Simulation summary

Ge5TeSe4 [C2/m]
functional: HSE06+SOC
electron mass in the lightest direction: 0.12 m_e
electron mass in the heaviest direction: 0.26 m_e
electron density of states mass: 0.21 m_e
effective density of conduction states at 300 K: 2.4e+18 per cm³
hole mass: 0.051 m_e
hole mass in the lightest direction: 0.041 m_e

orthorhombic LaO3Pt [Pbcm]
functional: hybrid DFT (HSE06)
electron mass in the lightest direction: 0.86 m_e
electron density of states mass: 5.4 m_e
effective density of conduction states at 300 K: 3.1e+20 per cm³
hole mass: 4.8 m_e
hole mass in the lightest direction: 3.3 m_e
hole mass in the heaviest direction: 9.0 m_e

monoclinic CrMo2S4 [C2/c]
functional: hybrid DFT (HSE06)
electron mass in the lightest direction: 1.8 m_e
electron mass in the heaviest direction: 4.0 m_e
electron density of states mass: 2.3 m_e
effective density of conduction states at 300 K: 8.7e+19 per cm³
hole mass: 3.9 m_e
hole mass in the lightest direction: 3.1 m_e

tetragonal AsCuIn2Se2 [I-4m2]
functional: HSE06+SOC
electron mass in the lightest direction: 0.059 m_e
electron mass in the heaviest direction: 0.066 m_e
electron density of states mass: 0.056 m_e
effective density of conduction states at 300 K: 3.3e+17 per cm³
hole mass: 0.68 m_e
hole mass in the lightest direction: 0.66 m_e

CaFeO3 [P21/c]
functional: hybrid DFT (HSE06)
electron mass in the lightest direction: 0.44 m_e
electron mass in the heaviest direction: 0.59 m_e
electron density of states mass: 1.1 m_e
effective density of conduction states at 300 K: 2.8e+19 per cm³

orthorhombic ordered HgSe0.25S0.75 [Pmn21]
functional: HSE06+SOC
electron mass in the lightest direction: 0.047 m_e
electron mass in the heaviest direction: 0.048 m_e
electron density of states mass: 0.041 m_e
effective density of conduction states at 300 K: 2.1e+17 per cm³
hole mass: 1.1 m_e
hole mass in the lightest direction: 0.95 m_e

1T-VS2 [P-3m1]
functional: hybrid DFT (HSE06)
electron mass in the lightest direction: 0.28 m_e
electron mass in the heaviest direction: 3.9 m_e
electron density of states mass: 0.60 m_e
effective density of conduction states at 300 K: 1.2e+19 per cm³
hole mass: 0.28 m_e
hole mass in the lightest direction: 0.19 m_e

ZnS [P3m1]
functional: HSE06+SOC
electron mass in the lightest direction: 0.21 m_e
electron mass in the heaviest direction: 0.25 m_e
electron density of states mass: 0.20 m_e
effective density of conduction states at 300 K: 2.3e+18 per cm³
hole mass: 1.3 m_e
hole mass in the lightest direction: 1.1 m_e
experimental value: ZnS (phase not stated): electron mass = 0.27 m_e, hole mass = 0.59 m_e

rhombohedral IrMg3O6 [R-3]
functional: hybrid DFT (HSE06)
electron mass in the lightest direction: 2.4 m_e
electron mass in the heaviest direction: 2.5 m_e
electron density of states mass: 4.5 m_e
effective density of conduction states at 300 K: 2.4e+20 per cm³
hole mass: 3.4 m_e
hole mass in the lightest direction: 2.9 m_e

monoclinic Ag2SSnTe3Zn [Cm]
functional: HSE06+SOC
electron mass in the lightest direction: 0.10 m_e
electron mass in the heaviest direction: 0.16 m_e
electron density of states mass: 0.11 m_e
effective density of conduction states at 300 K: 9.5e+17 per cm³
hole mass: 0.35 m_e
hole mass in the lightest direction: 0.15 m_e

tetragonal MoO4Sn [I41md]
functional: hybrid DFT (HSE06)
electron mass in the lightest direction: 0.54 m_e
electron mass in the heaviest direction: 1.8 m_e
electron density of states mass: 0.48 m_e
effective density of conduction states at 300 K: 8.4e+18 per cm³
hole mass: 2.0 m_e
hole mass in the lightest direction: 1.6 m_e

Cu2HgGeTeSe3 [Cm]
functional: HSE06+SOC
electron mass in the lightest direction: 0.067 m_e
electron mass in the heaviest direction: 0.077 m_e
electron density of states mass: 0.062 m_e
effective density of conduction states at 300 K: 3.9e+17 per cm³
hole mass: 0.49 m_e
hole mass in the lightest direction: 0.37 m_e

VO2(B) [C2/m]
functional: hybrid DFT (HSE06)
electron mass in the lightest direction: 0.76 m_e
electron mass in the heaviest direction: 10 m_e
electron density of states mass: 1.4 m_e
effective density of conduction states at 300 K: 4.1e+19 per cm³
hole mass: 3.2 m_e
hole mass in the lightest direction: 1.7 m_e

trigonal BiO6RhSr [P-31c]
functional: hybrid DFT (HSE06)
electron mass in the lightest direction: 1.5 m_e
electron density of states mass: 4.7 m_e
effective density of conduction states at 300 K: 2.6e+20 per cm³
hole mass: 3.4 m_e
hole mass in the lightest direction: 2.3 m_e
hole density of states mass: 6.8 m_e

stannite Cu2HgS4Sn
functional: HSE06+SOC
electron mass in the lightest direction: 0.11 m_e
electron mass in the heaviest direction: 0.13 m_e
electron density of states mass: 0.12 m_e
effective density of conduction states at 300 K: 9.9e+17 per cm³
hole mass: 0.72 m_e
hole mass in the lightest direction: 0.60 m_e

CdIn4Sb4Se [R3m]
functional: HSE06+SOC
electron mass in the lightest direction: 0.024 m_e
electron mass in the heaviest direction: 0.047 m_e
electron density of states mass: 0.023 m_e
effective density of conduction states at 300 K: 9e+16 per cm³
hole mass: 0.14 m_e
hole mass in the lightest direction: 0.092 m_e